DFT results

At the HSE06 on r2SCAN geometries level, an O atom (bonded to 3 In; to 3 In and 1 Zn without the defect; 2.47 Å from the defect) at an O vacancy holding one H (charge -1; as H on metal; the missing O was bonded to 4 In; nearest metals In at 1.9 Å, In at 2.0 Å, In at 2.5 Å, In at 2.7 Å and Ga at 3.6 Å) in low-density non-crystalline InGaZnO$_{4}$ (mass density 5.53 g/cm³) (remark: such values missed their lab check; a learned potential made the glass; metals trap two of the electrons, and in HSE06 such forms are almost never as stable as charge +1; includes a lasting rearrangement of the glass) shows a quadrupole coupling C_Q of ¹⁷O of -4.64 MHz.
According to r2SCAN+rVV10, wurtzite GaN with Ca on 25% of the cation sites and Hf on 25% of the cation sites (stress-free, one quasi-random Ga24Ca12Hf12N48 cell) (remark: not checked against measurements) has a longitudinal sound speed along c at open circuit of 5.50 km/s.
At the rev-vdW-DF2 level, Ta in place of one Al atom 4.9 Å below the Al/Sc-terminated Al3Sc(111) surface shows a height of Ta above the clean surface's top atoms of -4.89 Å, a displacement of Ta from the lattice site of 0.03 Å, a distance from Ta to the nearest Al of 2.82 Å, a distance from Ta to the nearest Sc of 2.93 Å, a Bader charge of Ta of -0.68 e and a largest displacement of a host atom of 0.10 Å.
According to rev-vdW-DF2//r2SCAN+rVV10, the reaction EtOH → OEt* + H* (by O-H scission; EtOH = ethanol) on bare Mo(110) (1.12 nm² cell) (remark: r2SCAN+rVV10 missed its lab check on barriers) has an activation barrier (from the adsorbed state) of 0.23 eV and a transition-state energy (relative to the separated reactants) of -0.69 eV.
At the r2SCAN+rVV10//rev-vdW-DF2 level, AlH$_{3}$Cl* → AlH$_{3}$* + Cl* on the Al-terminated θ-CuAl$_{2}$(001) surface (remark: this method puts whole depositions too far uphill) shows a reaction energy (each species adsorbed separately) of 0.28 eV.
At the DD-PBE0 level, nitrogen substituting for oxygen in amorphous indium gallium oxide with In:Ga = 1:5 (at an O site originally bonded to Ga at 1.87 Å, Ga at 1.91 Å, Ga at 1.92 Å) (remark: a learned potential made the glass; not checked against measurements, and a related check on crystals missed; a single hole may be bound too weakly; one site in one model) shows an effective correlation energy U of 0.29 eV.
At the r2SCAN+rVV10 level, a freestanding (100)-oriented monoclinic Hf$_{0.5}$Zr$_{0.5}$O$_{2}$ (P21/c) thin film with a thickness of 6 cation layers (Hf and Zr in alternate planes, 2×1 cell, bare) (remark: not checked against measurements) shows a mean cation Bader charge in cation layer 1 (counted from the surface, mean of both faces) of 2.57 e, a mean cation Bader charge in cation layer 2 (counted from the surface, mean of both faces) of 2.65 e and a mean cation Bader charge in cation layer 3 (counted from the surface, mean of both faces) of 2.66 e.
According to ωB97M-V/SMD//B3LYP-D4, Si–O bond cleavage in Si(OH)$_{2}$F-OSiH$_{3}$ (a cluster model of SiO$_{2}$) by HCl in aqueous solution (3 further explicit waters, etchant at 1 mol/L, its parts already together, direct path with no adduct) (remark: this method missed its lab check) has a gas-phase electronic part of the Gibbs energy barrier at 25 °C of -51.2 kJ/mol, a continuum solvation part of the Gibbs energy barrier at 25 °C of 83.8 kJ/mol, a zero-point part of the Gibbs energy barrier at 25 °C of 4.6 kJ/mol, a thermal enthalpy part of the Gibbs energy barrier at 25 °C of 3.9 kJ/mol and an entropic (-TΔS) part of the Gibbs energy barrier at 25 °C of 43.8 kJ/mol.
According to DFT (r2SCAN), an O atom (bonded to 1 In, 1 Ga and 1 Zn; 2.84 Å from the defect) at an O vacancy holding one H (charge +1; as H on metal; the missing O was bonded to 2 In, 1 Ga and 1 Zn; nearest metals Ga at 2.0 Å, In at 2.3 Å, In at 2.5 Å, Zn at 2.5 Å and In at 3.4 Å) in amorphous phase of In-Ga-Zn-O with 5:1:3 cation stoichiometry (remark: such values missed their lab check; a learned potential made the glass) has a quadrupole coupling C_Q of ¹⁷O of 4.94 MHz and a field-gradient asymmetry η of 0.22.
At the rev-vdW-DF2 level, the reaction AlHF(a) → AlH(a) + F(a) on Al-terminated γ-TiAl(110) (remark: this method missed its lab check) shows an activation barrier from the adsorbed reactant of 0.47 eV.
According to r2SCAN+rVV10//rev-vdW-DF2, the surface step RuO(OH)* + H* → RuO* + H$_{2}$O* on the (10-11) face of ruthenium (remark: this method puts whole depositions too far uphill) has a reaction energy (each species adsorbed separately) of 1.04 eV.
According to PBEsol on r2SCAN+rVV10 geometries, perovskite-phase CaTiO$_{3}$ ((111) film at +2% biaxial strain, space group Pc, pseudocubic axes a ≤ b ≤ c) (remark: this method missed its lab check) has an optical permittivity along a of 6.16, an optical permittivity along b of 6.16 and an optical permittivity along c of 6.00.
According to DFT (r2SCAN), N on O's site in amorphous In-Ga oxide (In:Ga = 2:1) (at an O site originally bonded to Ga at 1.87 Å, Ga at 1.92 Å, In at 2.24 Å, Fermi level at the conduction band minimum, against ½N2 and ½O2) (remark: a learned potential made the glass; not checked against measurements, and a related check on crystals missed; a single hole may be bound too weakly; one site in one model; may include the glass's own relaxation) has a formation energy (charge 0) of 4.83 eV.
At the PBE0-D3(BJ) level, the gas-phase reaction SeH(iBu) → SeH2 + Me2C=CH2 (remark: not checked against measurements) shows an activation enthalpy at 298 K (one step) of 253.0 kJ/mol and an activation entropy at 298 K and 1 bar (one step) of 15 J/(mol K).
According to HISS, Mg on Si's site next to interstitial H in alpha-quartz SiO2 [P3221] (net spin 1 μB at charge +2 and 0 μB at charge +1) (remark: it has rearranged away from the named sites; the same atoms are lower as another defect; such barriers missed their lab check, and real ones can be far lower) has a classical capture barrier from the configuration-coordinate curves (hole capture at charge +1) of 0.05 eV and a Marcus capture barrier (hole capture at charge +1) of 0.06 eV.
At the DD-PBE0 level, chlorine substituting for oxygen in amorphous indium gallium oxide with In:Ga = 1:2 (at an O site originally bonded to Ga at 1.94 Å, Ga at 1.97 Å, In at 2.19 Å) (remark: a learned potential made the glass; not checked against measurements; one site in one model; includes a lasting rearrangement of the glass) shows a transition level below conduction band (+1/-1) of -0.31 eV.
According to ωB97X-D3(BJ), the transition state of the gas-phase reaction Ru(C2H5)Cp(CO)2 + cyclo[CH2SiH2CH2SiH2] → Ru(CH2SiH2CH2SiH2CH2CH3)Cp(CO)2 (singlet path, step 1 of 2; second reactant: a molecular model of a carbosilane ring of two Si; surface modeled: a low-k organosilicate) has a Ru-C distance (bond that the reaction breaks) of 2.15 Å, a Ru-C Mayer bond order (bond that the reaction breaks) of 0.86, a Si-C distance (bond that the reaction breaks) of 2.03 Å, a Si-C Mayer bond order (bond that the reaction breaks) of 0.76, a Ru-C distance (bond that the reaction forms) of 2.34 Å and a Ru-C Mayer bond order (bond that the reaction forms) of 0.39.
According to hybrid DFT (HSE06), near-interfacial V_O defect with one N atom added, a-SiO$_{2}$ on a-InGaZnO$_{4}$, model #2 (3.2 Å into the amorphous InGaZnO4 from interface 1) (remark: one site in one model) has a net spin moment (charge state -1) of 0.00 μB, a length of the N atom's shortest bond, to Ga (charge state -1) of 1.883 Å and an intrinsic atomic orbital (IAO) charge of the N atom (charge state -1) of -1.26 e.
According to B2GP-PLYP-D3(BJ)//ωB97X-D3(BJ), the gas-phase dissociation ZrCl3I → ZrCl3 + I (remark: not checked against measurements) has a bond dissociation energy at 0 K of 3.56 eV.
According to DFT (r2SCAN), a N–Si defect pair (N$_{O}$–Si$_{Zr}$) in monoclinic ZrO$_{2}$ (charge +3, at a 3-fold site of O, C1 symmetry, atom: the defect's Si, with 4 O and 1 N as neighbours) has a single-atom (Einstein) wavenumber (stiffest axis, with all other atoms held) of 601 cm-1, a single-atom (Einstein) wavenumber (middle axis, with all other atoms held) of 541 cm-1 and a single-atom (Einstein) wavenumber (softest axis, with all other atoms held) of 471 cm-1.
At the r2SCAN + harmonic transition-state theory level, near-interface oxygen vacancy in a-HfO$_{2}$/a-InGaZn$_{4}$O$_{7}$ (2.7 Å into the amorphous InGaZn4O7 from interface 1, total charge +1, reaction: H in the O vacancy → the vacancy + H on a nearby anion) (remark: one path at one site in one model; the reactants have a lower arrangement; only H's modes are counted; no tunnelling; not checked against measurements) shows a kinetic isotope effect on the forward rate, hydrogen over deuterium (at 125 °C) of 1.7 and a kinetic isotope effect on the forward rate, hydrogen over deuterium (at 400 °C) of 1.5.
According to r2SCAN+rVV10, an N atom (bonded to 2 H and N, and to Cu of the surface) of intact adsorbed Me2NNH2 on pristine copper (111) substrate (coverage 1.14 per nm²) has a bond length N-H of 1.02 Å, a bond length N-N of 1.46 Å, a bond length N-Cu (to the surface) of 2.13 Å and a height above the adsorbate-free surface's top heavy atom of 2.1 Å.
According to optB88-vdW//rev-vdW-DF2, an adlayer of iPr-dad on Si-terminated CoSi2(111) (1.49 nm² cell, iPr-dad: 1,4-diisopropyl-1,4-diazabutadiene) (remark: not checked against measurements; a forced packing, past saturation) has a mean adsorption energy per adsorbate (negative if bound) (2.7 per nm²) of -1.11 eV and a mean adsorption energy per adsorbate (negative if bound) (3.4 per nm²) of 1.13 eV.
At the PBE0-D3(BJ)//ωB97X-D3(BJ) level, the electron-induced breakup of a free Ag(OH) molecule into atomic silver, the OH⁺ cation and 2 outgoing electrons (remark: not checked against measurements) shows a thermochemical threshold energy at 0 K of 15.14 eV.
According to r2SCAN+rVV10, the P21/c monoclinic phase of Hf$_{0.5}$Zr$_{0.5}$O$_{2}$ with Ce dopants occupying 12.5% of cation sites (clamped to the polar phase's (001) plane at -2% biaxial strain, in its own lowest orientation, one quasi-random Hf14Zr14Ce4O64 cell) (remark: the monoclinic phase is strongly distorted) has an effective coordination number of O of 3.3 and a mean bond length of O of 2.135 Å.
According to optB88-vdW//rev-vdW-DF2, C$_{6}$H$_{6}$-covered Ru/Si-terminated RuSi(110) in the CsCl structure (1.7 nm² cell) (remark: not checked against measurements; at best metastable in rev-vdW-DF2; a forced packing, past saturation) has a mean adsorption energy per adsorbate (negative if bound) (2.9 per nm²) of 0.50 eV.
At the transition-state theory with Eckart tunneling on PBE0-D3(BJ)//ωB97X-D3(BJ) level, the gas-phase conversion of TaCl$_{5}$ to Ta(HCOO)Cl$_{4}$ via protonolysis by HCOOH with release of HCl (remark: the same calculation in ωB97M-V missed its lab check on rates) shows a log10 of the rate constant in cm³ molecule⁻¹ s⁻¹ (100 °C, high-pressure limit) of -14.4, a log10 of the rate constant in cm³ molecule⁻¹ s⁻¹ (200 °C, high-pressure limit) of -14.2, a log10 of the rate constant in cm³ molecule⁻¹ s⁻¹ (300 °C, high-pressure limit) of -14.0 and a log10 of the rate constant in cm³ molecule⁻¹ s⁻¹ (400 °C, high-pressure limit) of -13.8.
According to B2GP-PLYP-D3(BJ)//ωB97X-D3(BJ), electron ionization of gaseous RuI(CO) with neutral loss of RuI to leave CO⁺ and 2 free electrons (remark: not checked against measurements; a ground state's spin is unsure) has a thermochemical threshold energy at 0 K of 15.97 eV.
At the PBEsol ΔSCF on r2SCAN+rVV10 geometries level, a Ta atom (bonded to 5 F and H) of intact adsorbed TaF5 on Si(100)-(2×1), with one H on each dimer atom (coverage 0.85 per nm²) (remark: its lab check passed, but had no case like this; its calibration, in a metal, may not carry over; less sure, as electrons probably drifted into a level that the hole pulls down; less sure for a transition metal in a compound) shows a core-level Ta 4f7/2 binding energy (from the vacuum level of the adsorbate-free surface, calibrated to one measured line) of 32.51 eV.
According to optB88-vdW//rev-vdW-DF2, the bond scission of adsorbed CH$_{3}$NH$_{2}$ that gives CH$_{3}$* and NH$_{2}$* on the Si-terminated (10-12) surface of NbSi$_{2}$ (remark: the same calculation in rev-vdW-DF2 missed its lab check) has an energy of the transition state relative to the gas-phase reactant of 0.57 eV.
According to ωB97X-D3(BJ), an intermediate of the gas-phase ligand exchange MoO2Cl2 + Al(N(CH3)2)3 → MoO2(N(CH3)2)Cl + Al(N(CH3)2)2Cl (singlet, with both the old and the new bonds) has a Mo-Cl distance (bond that the reaction breaks) of 2.64 Å, a Mo-Cl Mayer bond order (bond that the reaction breaks) of 0.52, a Al-N distance (bond that the reaction breaks) of 1.97 Å, a Al-N Mayer bond order (bond that the reaction breaks) of 0.54, a Mo-N distance (bond that the reaction forms) of 2.09 Å and a Mo-N Mayer bond order (bond that the reaction forms) of 0.68.
According to a collision-limit estimate on PBE0-D3(BJ), the gas-phase reaction Sc(iBu)Cl2 → ScCl2 + iBu (remark: not checked against measurements) has a log10 of an upper bound on the high-pressure rate constant in s⁻¹ (200 °C) of -11.3, a log10 of an upper bound on the high-pressure rate constant in s⁻¹ (300 °C) of -5.8 and a log10 of an upper bound on the high-pressure rate constant in s⁻¹ (400 °C) of -2.0.